Simulation summary

InSiTe3 (P-31m) by r2SCAN+D3(BJ) -> theoretical Eg 0.7 eV
Sc3MnNi2 (P4/mmm), (110) surface, 6.6 Å film by PBEsol+DMFT -> theoretical Eg 0.0 eV
Na4MoN2O2 (P-1) by HSE06 -> theoretical Eg 3.5 eV
TiFeCoGa (F-43m) by r2SCAN+SOC (remark: doubtful: the gap is so narrow that the bands may be crossed or inverted) -> theoretical Eg 0.0 eV